wurtzite GaN, nitrogen-iron pair (N_i–Fe_Ga), charge +2, spin 2, about C1 symmetry, nucleus: N with 1 N at 1.18 Å, 1 Fe at 2.04 Å and 1 Ga at 2.24 Å, part of the defect, 2.04 Å from the atom with the most spin by DD-PBE0 on HSE06 geometries (remark: may be spin-contaminated) => isotropic ¹⁴N hyperfine coupling a 2.76 MHz, axial ¹⁴N hyperfine coupling b (A∥ = a + 2b) -2.16 MHz, quadrupole coupling eQVzz/h of ¹⁴N 4.00 MHz, net spin on the atom (in its Voronoi cell) -0.156 electrons
CH3I adsorbed on Mo/Si-terminated tetragonal MoSi2(110) by RPBE//rev-vdW-DF2 (remark: the same calculation in rev-vdW-DF2 missed its lab check on binding energies) => harmonic free energy of adsorption at 10 Pa (200 °C) 0.78 eV, harmonic free energy of adsorption at 10 Pa (300 °C) 1.01 eV, harmonic free energy of adsorption at 10 Pa (400 °C) 1.23 eV
4H-SiC, sulfur-boron pair (S_C–B_Si), in its lowest form at each charge by HSE06 hybrid DFT (remark: not checked against measurements) => change in formation energy at a hydrostatic volume change of -1.5% (charge +1, Fermi level at the valence band top) 48 meV, change in formation energy at a hydrostatic volume change of +1.5% (charge +1, Fermi level at the valence band top) -49 meV, change in formation energy at -2% biaxial strain in the (001) plane (charge +1, Fermi level at the valence band top) 209 meV, change in formation energy at +2% biaxial strain in the (001) plane (charge +1, Fermi level at the valence band top) -59 meV, change in formation energy at -1% strain under uniaxial stress along [100] in the most favourable orientation (charge +1, Fermi level at the valence band top) 73 meV, change in formation energy at +1% strain under uniaxial stress along [100] in the most favourable orientation (charge +1, Fermi level at the valence band top) -3 meV
reaction of VCl4 with SiH2Cl2 to form V(SiHCl2)Cl3 and HCl in the gas phase by transition-state theory with Eckart tunneling on ωB97M-V//ωB97X-D3(BJ) (remark: not checked against measurements; spin-contaminated) => log10 of the reaction probability per collision (100 °C, high-pressure limit) -26.7, log10 of the reaction probability per collision (200 °C, high-pressure limit) -22.1, log10 of the reaction probability per collision (300 °C, high-pressure limit) -19.0, log10 of the reaction probability per collision (400 °C, high-pressure limit) -16.8
zircon (ZrSiO4), carbon-for-zirconium substitution by HSE06 hybrid DFT => distance from the C atom to its nearest neighbour, O (charge 0) 1.28 Å, displacement of the C atom from the lattice site (charge 0) 1.47 Å, distance from the C atom to its nearest neighbour, O (charge -1) 1.37 Å, displacement of the C atom from the lattice site (charge -1) 1.17 Å, distance from the C atom to its nearest neighbour, O (charge -2) 1.21 Å, displacement of the C atom from the lattice site (charge -2) 0.82 Å
amorphous In-Ga-O with In:Ga = 1:1, O atom (bonded to 3 Ga; 3.21 Å from the defect) at an O vacancy holding two H (charge 0; as two H on metals; the missing O was bonded to 2 In and 1 Ga; nearest metals Ga at 1.7 Å, In at 2.2 Å, In at 2.2 Å, In at 3.6 Å and Ga at 3.7 Å) by r2SCAN meta-GGA (remark: such values missed their lab check; a learned potential made the glass) => quadrupole coupling C_Q of ¹⁷O 5.73 MHz, field-gradient asymmetry η 0.08
a-InGaZnO (In:Ga:Zn = 2:3:1), O atom (bonded to 3 Ga; 3.57 Å from the defect) at an O vacancy (charge 0; the missing O was bonded to 2 In and 2 Ga; nearest metals In at 1.9 Å, Ga at 1.9 Å, Ga at 2.4 Å, In at 2.4 Å and In at 3.6 Å) by r2SCAN meta-GGA (remark: not checked against measurements; a learned potential made the glass; with the core hole its sign may differ) => initial-state O 1s binding-energy shift (relative to its element's mean in the defect-free film) 0.76 eV, initial-state O 1s binding-energy shift (relative to the same atom without the defect) 0.09 eV
a-InGaZnO (In:Ga:Zn = 5:1:6), Zn atom (bonded to 5 O; 3.85 Å from the defect) at interstitial H (charge -1; as a hydroxyl; nearest metals Zn at 2.6 Å, In at 2.7 Å, Ga at 2.8 Å, In at 2.9 Å and In at 2.9 Å) by r2SCAN meta-GGA (remark: not checked against measurements; a learned potential made the glass; it may ionize in a larger cell; metals trap two of the electrons, and in HSE06 such forms are almost never as stable as charge +1; without the cell's charged background, about 0.2 eV higher per unit of positive charge; with the core hole its sign may differ) => initial-state Zn 1s binding-energy shift (relative to its element's mean in the defect-free film) -0.34 eV, initial-state Zn 1s binding-energy shift (relative to the same atom without the defect) -0.13 eV
a-SiCN:H with 21 at.% H (modeled as Si46N32C26H28), reaction Si-C + H2 → Si-H + H-C of one molecule with one Si-C bond, at one 1.91 Å bond picked as typical, with the attacked Si bonded to 2 N and 2 C, and the leaving C to 1 H and 3 Si at angles of 97°, 112° and 127° to the bond by r2SCAN+rVV10 (remark: not checked against measurements; the glass is a bond-switching model; this glass's gap and easiest reactions may be those of defects) => energy of the molecule beside the bond before it reacts (relative to the free gas and the empty glass) -0.06 eV
polar orthorhombic (Pca21) HfO2 with Be on 3.12% of the cation sites and compensating vacancies on 1.56% of the O sites, (111) film at -2% biaxial strain, one quasi-random Hf31BeO63 cell, uniform polarization reversal with the polar and spacer layers swapping roles by HSE06 on r2SCAN+rVV10 geometries (remark: not checked against measurements) => switching barrier 40.8 meV per formula unit
CH2CH(ads) → CH2C(ads) + H(ads) on Ti5Si3(0001) with mixed Si/Ti termination by harmonic transition-state theory on r2SCAN+rVV10//rev-vdW-DF2 (remark: the same calculation in rev-vdW-DF2 missed its lab check on barriers; run without spin, with rev-vdW-DF2's change with spin added; the program warned about an electronic state) => log10 of the forward rate constant in s⁻¹ (200 °C) 5.1, log10 of the forward rate constant in s⁻¹ (300 °C) 6.6, log10 of the forward rate constant in s⁻¹ (400 °C) 7.6
wurtzite-structure GaN with 33.3% of its cation sites occupied by Lu, (0001) film at +3% biaxial strain, one quasi-random Ga32Lu16N48 cell by r2SCAN+rVV10 => mean bond length of Lu 2.202 Å